Ag2SiO3 (001) in P2_12_12_1, no. 19, Ag-terminated, with O beneath by r2SCAN meta-GGA -> calculated band gap energy at the crystal face 1.01 eV
Ca5TeSe4 in I4/m, (001) surface, ending in Ca5TeSe4 over Ca5TeSe4 by r2SCAN+rVV10 -> calculated band gap energy at the crystal face 2.29 eV
Sr2Sn(OH)8 (010) in P2_1/c, no. 14, H-terminated, with O beneath by r2SCAN meta-GGA -> calculated band gap energy at the crystal face 4.34 eV
Ba2SeS in R-3m, (10-17) surface, ending in half a plane of S over Ba by r2SCAN+rVV10 -> calculated band gap energy at the crystal face 1.96 eV
half-Heusler VRuSb (110), VRuSb-terminated, with VRuSb beneath by r2SCAN meta-GGA -> calculated band gap energy at the crystal face 0.18 eV
PbFCl-type LaSF (100), terminated by a half layer of LaSF, with LaSF beneath by r2SCAN meta-GGA -> calculated band gap energy at the crystal face 1.87 eV
LiZnPO4·H2O in Pna21, (100) surface, ending in H (out of H2O) over OH (out of H2O), O, Zn and PO by r2SCAN meta-GGA -> calculated band gap energy at the crystal face 4.37 eV
CaAl2O4 in P21/c, (001) surface, ending in 2 O over O by r2SCAN meta-GGA -> calculated band gap energy at the crystal face 3.84 eV